We ran DFT-PBEsol on Zr4ZnInC2 (P-6m2) and found that its density of states within about 0.2 eV of the Fermi level is 0.670 states/eV per atom.
When PdYAs2 (P4/nmm, #129) is calculated with BLYP, the density of states within about 0.2 eV of the Fermi level is 0.722 states/eV per atom.
We ran DFT-r2SCAN on Mn5WTi4(1 1 0) surface (P4/mmm, #123) (t_film = 8.3 Å) (remark: doubtful) and found that its density of states within about 0.2 eV of the Fermi level is 0.847 states/eV per atom, its spin polarisation near the Fermi level is -40.45 % and its largest spin moment on one atom is 3.079 μB.
When InBa4O(0 0 1) surface (I41/a, #88) (t_film = 18.0 Å) is calculated with r2SCAN+rVV10, the density of states within about 0.2 eV of the Fermi level is 1.001 states/eV per atom.
When InCuAu3(1 0 0) surface (Pmmn, #59) (t_film = 8.3 Å) is calculated with MS-B86bl (remark: doubtful), the density of states within about 0.2 eV of the Fermi level is 0.365 states/eV per atom.
We ran DFT-HSE06 on PtV3N(1 0 0) surface (C2/m, #12) (t_film = 17.6 Å) and found that its density of states within about 0.2 eV of the Fermi level is 0.529 states/eV per atom.
We ran r2SCAN+SOC on the (110) surface of PtAg2Cu3 (Pmmm) (6.6 Å film) and found that its density of states within about 0.2 eV of the Fermi level is 0.337 states/eV per atom.
We ran DFT-HSE06 on WScO4(0 1 0) surface (Cmmm, #65) (t_film = 10.4 Å) and found that its density of states within about 0.2 eV of the Fermi level is 0.245 states/eV per atom.
We ran DFT-PBEsol on Sn4Cu2Sr3(1 1 0) surface (C2/m, #12) (t_film = 8.5 Å) and found that its density of states within about 0.2 eV of the Fermi level is 0.676 states/eV per atom.
When Ir2WTi3 (P4/mmm, #123) is calculated with rev-vdW-DF2, the density of states within about 0.2 eV of the Fermi level is 0.660 states/eV per atom.
When Pd2Te3(11-20) surface (R-3m, #166) (t_film = 8.1 Å) is calculated with optB88-vdW, the density of states within about 0.2 eV of the Fermi level is 0.528 states/eV per atom.
We ran TM on AgPtSc (P4/nmm, #129) and found that its density of states within about 0.2 eV of the Fermi level is 0.536 states/eV per atom.
When a (110)-oriented film of SnRuSc2 (roughly 9 angstroms thick, using the ordered phase's crystallographic axes, outermost ruthenium atoms replaced by iron) is calculated with DFT-PBEsol, the density of states within about 0.2 eV of the Fermi level is 1.082 states/eV per atom, the spin polarisation near the Fermi level is -29.85 % and the largest spin moment on one atom is 1.520 μB.
We ran DFT (LDA) on 2H-tantalum disulfide (P63/mmc, #194) (remark: doubtful: the average over energy may be far from the value at the Fermi level itself, and can even change the other way) and found that its density of states within about 0.2 eV of the Fermi level is 0.793 states/eV per atom.
We ran DFT-r2SCAN on Hf2CSe (R3m, #160) and found that its density of states within about 0.2 eV of the Fermi level is 0.121 states/eV per atom.
We ran DFT-HSE06 on a (101)-oriented film of Ru5TaSi4 (roughly 9 angstroms thick, using the ordered phase's crystallographic axes, outermost ruthenium atoms replaced by iridium) and found that its density of states within about 0.2 eV of the Fermi level is 0.225 states/eV per atom.
When RhPdZnAl (P4mm) is calculated with BLYP, the density of states within about 0.2 eV of the Fermi level is 0.325 states/eV per atom and the mean Fermi velocity is 5.821 10⁵ m/s.
We ran DFT-r2SCAN on a (10-10) film of Ca2Au6Sb (about 11 Å thick (on the ordered crystal's own axes), with Ag for the outermost Au) and found that its density of states within about 0.2 eV of the Fermi level is 0.359 states/eV per atom.
When La2Ni2Sn (P4/mbm) is calculated with r2SCAN+rVV10, the density of states within about 0.2 eV of the Fermi level is 0.678 states/eV per atom.
When the (100) surface of Mg2InBi (Pmmn) (13.3 Å film) is calculated with rev-vdW-DF2 (remark: doubtful: the cells may differ in a second way, such as a distortion that only some of them made, so their differences needn't come from the stated change), the density of states within about 0.2 eV of the Fermi level is 0.486 states/eV per atom.
We ran DFT-HSE06 on GaInSc4N2 (P-6m2, #187) and found that its density of states within about 0.2 eV of the Fermi level is 0.414 states/eV per atom.
When CuNiPdLa2 (P21/m, #11) is calculated with DFT-HSE06, the density of states within about 0.2 eV of the Fermi level is 0.526 states/eV per atom.
When the (010) surface of AgCuNiSn (Ama2) (4.5 Å film) is calculated with vdW-DF-cx, the density of states within about 0.2 eV of the Fermi level is 0.496 states/eV per atom.
We ran mTASK on Al3CoRu2 (P4/mmm, #123) and found that its density of states within about 0.2 eV of the Fermi level is 0.545 states/eV per atom.